DFT results

Q: What does r2SCAN with HSE06 band edges give for Cu2Sb on ZnO(10-10) (remark: this method failed its lab check)?
A: The electron barrier is 0.10 eV and the hole barrier is 2.40 eV.

Q: What does r2SCAN give for H interstitial at the Al(001)/Si(001) interface (1.69 × 10¹⁴ atoms per square centimeter) (remark: an idealized interface; this method failed its lab check)?
A: The electron barrier is 0.63 eV and the hole barrier is 0.15 eV.

Task: estimate the r2SCAN+rVV10 with HSE06 band edges result for CuAu(101) on baddeleyite-structured ZrO₂(1̄11).
Answer: electron barrier 1.73 eV

Q: What does r2SCAN with HSE06 band edges give for ZrNi2Si2 on c-BN(001) (remark: this method failed its lab check)?
A: The electron barrier is 2.81 eV and the hole barrier is 2.98 eV.

Task: estimate the r2SCAN+rVV10 with HSE06 band edges result for Cmce CoGe2(201) on P-43m Cu3NbS4(110) (remark: this method failed a lab check: a barrier's change between two metals on one substrate).
Answer: electron barrier 1.24 eV and hole barrier 1.34 eV

Q: What does r2SCAN+rVV10 with HSE06 band edges give for a TiSi₂(010) (Cmcm)/FeS₂(100) Schottky contact (remark: this method failed a lab check: a barrier's change between two metals on one substrate)?
A: The electron barrier is 0.43 eV and the hole barrier is 1.81 eV.

Q: What does r2SCAN+rVV10 with HSE06 band edges give for a MgAg(100)/SiO₂(100) (I4̄2d) Schottky contact (remark: this method failed a lab check: a barrier's change between two metals on one substrate)?
A: The electron barrier is 2.64 eV and the hole barrier is 5.19 eV.

Q: What does r2SCAN+rVV10 with HSE06 band edges give for a Ti₅Te₄(110)/NaH(100) Schottky contact (remark: this method failed a lab check: a barrier's change between two metals on one substrate)?
A: The electron barrier is 2.33 eV and the hole barrier is 2.57 eV.

Q: What does r2SCAN+rVV10 with HSE06 band edges give for the Pt(111)–α-In₂Se₃ monolayer (tetrahedral In down) interface (remark: this method failed a lab check: a barrier's change between two contacts, against spectra)?
A: The electron barrier is 0.644 eV and the hole barrier is 0.893 eV.

Q: What does r2SCAN+rVV10 with HSE06 band edges give for a Ta₄N₅(100)/GaGeTe(0001) Schottky contact (remark: this method failed a lab check: a barrier's change between two metals on one substrate)?
A: The electron barrier is 0.04 eV and the hole barrier is 0.76 eV.

Q: What does r2SCAN+rVV10 with HSE06 band edges give for a Cu₂SnTe₃(010)/PtAs₂(110) Schottky contact (remark: this method failed a lab check: a barrier's change between two metals on one substrate)?
A: The electron barrier is 0.40 eV.

Task: estimate the r2SCAN+rVV10 with HSE06 band edges result for a RuB₂(001)/In₂Si₂O₇(110) Schottky contact (remark: this method failed a lab check: a barrier's change between two metals on one substrate).
Answer: electron barrier 1.18 eV and hole barrier 3.60 eV

Q: What does r2SCAN+rVV10 with HSE06 band edges give for an ErAs(100)/GaP(100) Schottky contact (remark: this method failed a lab check: a barrier's change between two metals on one substrate; 4f levels left out)?
A: The electron barrier is 1.56 eV and the hole barrier is 0.66 eV.

Q: What does r2SCAN+rVV10 with HSE06 band edges give for a ZrN(100)/Bi₂TeO₆(010) Schottky contact (remark: this method failed a lab check: a barrier's change between two metals on one substrate)?
A: The electron barrier is 1.11 eV and the hole barrier is 1.86 eV.

Task: estimate the r2SCAN with HSE06 band edges result for a V₂H contact to 3C-SiC(110) (remark: this method failed its lab check).
Answer: electron barrier 0.35 eV and hole barrier 1.87 eV

Task: estimate the r2SCAN+rVV10 with HSE06 band edges result for a tetragonal YSi₂(001)/SiO₂(001) (I4̄2d) Schottky contact (remark: this method failed a lab check: a barrier's change between two metals on one substrate).
Answer: electron barrier 2.66 eV and hole barrier 5.17 eV